{"formula": "Ru at the coincidence interface of Rh(111) with Ta-terminated WC-type TaN(0001)", "case": "one solute atom per 1.00 nm², matched at 16:13 surface cells, rotated by 13.9°, TaN strained by 1.5% and 1.5%", "xc": "r²SCAN", "remark": "not checked against measurements; an idealized interface, with no sites tried inside the TaN; the host has moments that may be an artifact; the conductor would break within itself first", "E_seg^FS, solute from a bulk substitutional site in Rh to the Rh fracture surface (negative = binding) [eV]": -0.11}
{"formula": "Al at the coincidence-site interface joining Rh(111) to TiN(001)", "case": "A = 1.00 nm² per solute, coincidence lattice of 16:11 surface meshes, azimuthal rotation 4.3°, TiN strained by 2.4% and -0.8%", "xc": "r²SCAN", "remark": "not checked against measurements; an idealized interface, with no sites tried inside the TiN; the host has moments that may be an artifact", "free-surface segregation energy, solute on the TiN fracture surface, referenced to a substitutional site in bulk rhodium (negative if bound) [eV]": 3.06}
{"formula": "ruthenium impurity at the CSL Σ9 (221)[1-10] symmetric tilt boundary in fcc rhodium", "case": "1 solute atom per 0.87 nm²", "xc": "r²SCAN", "remark": "not checked against measurements; the host has moments that may be an artifact", "E(solute at its most stable site on either fracture surface) − E(solute on a substitutional site in bulk Rh) [eV]": -0.10}